Computed values

formula & space group & case & theory & remark & result \\
\hline
a-InGaZnO4 cooled at a rate of 3 × 10¹² K/s & - & O atom (bonded to 1 In, 1 Ga and 1 Zn; to 2 Ga and 1 Zn without the defect; 3.03 Å from the defect) at an O vacancy (charge 0; the missing O was bonded to 1 In, 1 Ga and 1 Zn; nearest metals In at 1.7 Å, Zn at 2.0 Å, Ga at 2.1 Å, Zn at 2.8 Å and Ga at 3.1 Å) & DFT (r2SCAN) & not checked against measurements; a learned potential made the glass; it may ionize in a larger cell; with the core hole its sign may differ & initial-state oxygen 1s core-electron binding energy minus its mean value in the film without defects -0.16 eV; initial-state O 1s core-level binding energy shift relative to the same atom in the defect-free structure 0.24 eV \\
one excess In atom in hydrogenated a-SiN at 20 at.% H & - & averaged over the lowest-energy site in each cell & DD-PBE0 on r²SCAN geometries & not checked against measurements; the glass is a bond-switching model; the guest binds to a flaw of the glass in some cells & (3+/1+) CTL above the VBM 1.44 eV; (1+/0) CTL above the VBM 3.88 eV \\
bare Si(100) p(2x2) slab with tilted dimers & - & one impact of a neutral 50 eV Ar atom, projectile launched perpendicular to the surface, aimed to miss top-layer silicon by 1.79 Å and silicon 1.4 Å deep by 0.84 Å, 0 K substrate, depths taken from the highest host atom, negative above it & r²SCAN molecular dynamics & one trajectory, not a mean & projectile KE after 0.8 fs 49.99 eV; projectile KE after 5 fs 49.89 eV; projectile KE after 9.2 fs 49.42 eV; projectile KE after 13.4 fs 48.00 eV; projectile KE after 17.8 fs 44.81 eV; projectile KE after 22.3 fs 39.32 eV \\
alpha-quartz silica & P3_221 & defect pair of a C dopant on an O site and a Ge dopant on a Si site, charge -1, spin 1/2, about C1 symmetry, nucleus: O with 2 Si at 1.59 to 1.63 Å, 2.76 Å from the atom with the most spin & r²SCAN on HSE06 geometries & in a test radical the isotropic part was over 25% off the all-electron value & ¹⁷O Fermi contact term -6.94 MHz; ¹⁷O anisotropic HFCC A_aniso (A∥ = A_iso + 2A_aniso) -1.52 MHz \\
Si/NiAl(100) (CsCl type, Al termination, 1 adatom/cell) & - & simulation cell covering 131 Å² of surface & LAK + Boltzmann transport & the same calculation in r2SCAN missed its lab check on pure metals & fraction of drift momentum lost in surface scattering, 1 - p (0 if specular) 0.232; (ρ_film − ρ_0)·t/2 for a thick film with two identical surfaces 2.62 μΩ cm nm; non-specular (diffuse) scattering cross section per defect 27.6 Å²; increase in ρt over the clean surface, normalized to 1 defect per nm² 3.12 μΩ cm nm \\
amorphous MoO3 with 4.1 OH/nm² (model of the native oxide on Mo) & - & reaction HfCp2Me2 → Hf(C5H5)2Me* + Me* (HfCp2Me2 = bis(cyclopentadienyl)dimethylhafnium), 1.46 nm² supercell, gas pressure 10 Pa & transition-state theory on r²SCAN+rVV10 & this method missed its lab check on sticking probabilities; an upper limit; from a constrained structure, not a true saddle; one patch of a glass that a learned potential made; with estimated vibrations & log10 of the pre-exponential factor for the reaction from the adsorbed state in s⁻¹ at 250 °C 12.3; decadic logarithm of the rate coefficient in s⁻¹ for reaction out of the adsorbed state at 250 °C 2.9 \\
gas-phase dissociative electron attachment e⁻ + GeMe3(SiH3) → GeMe2(SiH3) + CH3⁻ & - & - & PBE0-D3(BJ)//ωB97X-D3(BJ) & not checked against measurements & reaction threshold energy from thermochemistry at 0 K 3.27 eV \\
wurtzite-type Al0.75Sc0.25N with calcium substituted on 8.33% and titanium on 8.33% of the cation sites & - & cell and ions relaxed to zero stress, single Al28Sc12Ti4Ca4N48 SQS cell & DFT (LDA) & the same calculation in HSE06 missed its lab check & calculated energy gap (counting any defect levels) 1.65 eV \\